Within optB86b-vdW, Ga2AsBi (P-4m2, #115) is found to have a DOS within ~0.2 eV of EF of 0.429 states/eV per atom and a Fermi velocity averaged over the Fermi surface of 9.748 10⁵ m/s.